DFT results

B3LYP-D4/C-PCM with 12 explicit outer waters gives [RuO2(C6H6O7)(H2O)](aq) (trigonal bipyramidal, triplet, ligand bound by 1 alcohol O and 1 carboxyl O, protonated at carboxyl O ×2; ligand, in any protonation state: citrate) an average Ru–O_alc distance of 1.883 Å, an average Ru–O(carboxyl) bond length of 2.018 Å, a ⟨r(Ru–O_oxo)⟩ of 1.709 Å, a d_avg(Ru–OH₂) of 2.052 Å, a number of hydrogen bonds donated to outer-sphere water molecules of 4 and a count of accepted hydrogen bonds from outer-sphere water of 6.